{"compound": "ZrGeO₄ (zirconium germanate)", "space_group": "#15", "system": "substitutional bismuth on the germanium site, 1 out of 4", "method": "HSE06 hybrid DFT", "remark": "doubtful: it includes the strain energy of another functional's geometry", "substitution energy [eV]": 4.30}
{"compound": "NaIn₂GaF₆", "space_group": "#225", "system": "substitutional lead on the gallium site, 1 out of 4", "method": "r2SCAN meta-GGA", "substitution energy [eV]": 2.63}
{"compound": "InN (indium(III) nitride)", "space_group": "#216", "system": "substitutional niobium on the indium site, 1 out of 16", "method": "DFT (PBEsol)", "substitution energy [eV]": -1.56}
{"compound": "Cu₂CdSiS₄", "space_group": "#31", "system": "substitutional chromium on the cadmium site, 1 out of 4", "method": "PET-OMat-S (machine-learned potential)", "substitution energy [eV]": 0.82}
{"compound": "Pd₃In₇", "space_group": "#229", "system": "substitutional magnesium on the palladium site, 1 out of 12", "method": "MACE-MPA-0 (machine-learned potential)", "substitution energy [eV]": 1.45}
{"compound": "pyrochlore Tl₂Pt₂O₇", "system": "substitutional gallium on the thallium site, 1 out of 8", "method": "TM", "remark": "doubtful: it includes the strain energy of another functional's geometry", "substitution energy [eV]": -1.72}
{"compound": "Ba₃AlO₅", "space_group": "#140", "system": "substitutional zinc on the aluminum site, 1 out of 8", "method": "r2SCAN+SOC", "remark": "doubtful: it includes the strain energy of another functional's geometry", "substitution energy [eV]": 6.28}
{"compound": "Ca₄MgAg₃", "space_group": "#123", "system": "substitutional lithium on the silver site (site 2 of 3), 1 out of 12", "method": "r2SCAN meta-GGA", "substitution energy [eV]": 0.39}
{"compound": "TiPd2", "space_group": "I4/mmm", "system": "In substituting for Pd, 1 in 18", "method": "MACE-MPA-0 (machine-learned potential)", "substitution energy [eV]": 0.25}
{"compound": "Sn₃Si₁₃", "space_group": "#6", "system": "substitutional lead on the tin site (site 2 of 3), 1 out of 6", "method": "DFT (PBEsol)", "substitution energy [eV]": 0.77}
{"compound": "YNbN₂", "space_group": "#194", "system": "substitutional vanadium on the niobium site, 1 out of 8", "method": "DFT (PBEsol)", "substitution energy [eV]": 1.19}
{"compound": "Ta₂AlC MAX phase", "space_group": "#194", "system": "substitutional chromium on the aluminum site, 1 out of 8", "method": "DFT (PBEsol)", "substitution energy [eV]": 1.92}
{"compound": "Sc6RhAs2", "space_group": "P31m", "system": "Ti substituting for Sc (12-fold site), 1 in 18", "method": "r2SCAN+SOC", "remark": "doubtful: it includes the strain energy of another functional's geometry", "substitution energy [eV]": 0.18}
{"compound": "antiferrodistortive STO", "system": "substitutional yttrium on the titanium site, 1 out of 8", "method": "r2SCAN meta-GGA", "substitution energy [eV]": 3.05}
{"compound": "In₆NP₅", "space_group": "#156", "system": "substitutional arsenic on the nitrogen site, 1 out of 4", "method": "MS1", "remark": "doubtful: it includes the strain energy of another functional's geometry", "substitution energy [eV]": -2.09}
{"compound": "Yb4Rh7Sb6", "space_group": "Im-3m", "system": "In substituting for Sb, 1 in 24", "method": "r2SCAN+rVV10", "remark": "doubtful: it includes the strain energy of another functional's geometry", "substitution energy [eV]": 0.60}